Computed values

At the PBE level, a sheet of TiMoS2Se2 shows a work function of 5.19 eV.
At the PBEsol level, YScAl2N4 (Cmmm) shows a computed band gap of 0.75 eV.
According to GFN1-xTB (tight binding), GeSi5N8 (I-4) (+2% biaxial strain in the (110) plane) (remark: doubtful) has a hole mass (harmonic mean over directions) of 2.064 m_e.
At the PET-OMat-S (machine-learned potential) level, Ga2Al2AsSb3 (R3m) (-2.25% uniaxial strain along [0001], other dimensions held) shows a lowest optical phonon at the zone centre (negative if imaginary) of 36.03 cm⁻¹.